Calculations on MnPdO4 [#18] with r2SCAN+U yield an energy gain of the FM state over the most stable alternative spin configuration of -16 meV per magnetic atom.
With DFT-r2SCAN, we obtain for NbCo [#221] an energy gain of the FM state over the most stable alternative spin configuration of 55 meV per magnetic atom.